Calculated properties

compound	case	functional	remark	Zn 1s BE shift (initial state only) vs. mean Zn BE of the defect-free film [eV]	Zn 1s binding energy shift in the initial-state approximation, relative to the same atom without the defect [eV]
InGaZnO<sub>4</sub> in a low-density amorphous state at 4.75 g/cm³	Zn atom (bonded to 2 O; to 3 O without the defect; 1.61 Å from the defect) at an O vacancy (charge 0; the missing O was bonded to 2 In and 1 Zn; nearest metals Zn at 1.6 Å, In at 1.9 Å, In at 2.5 Å, Ga at 3.0 Å and Ga at 3.5 Å)	DFT-r2SCAN	not checked against measurements; a learned potential made the glass; with the core hole its sign may differ	1.06	0.53
amorphous phase of In-Ga-Zn-O with 1:1:4 cation stoichiometry	Zn atom (bonded to 4 O; 3.29 Å from the defect) at interstitial H (charge +1; as a hydroxyl; nearest metals Zn at 2.3 Å, Ga at 2.4 Å, Ga at 2.7 Å, Zn at 2.8 Å and Zn at 3.2 Å)	DFT-r2SCAN	not checked against measurements; a learned potential made the glass; includes a lasting rearrangement of the glass; without the cell's charged background, about 0.2 eV higher per unit of positive charge; with the core hole its sign may differ	0.20	0.04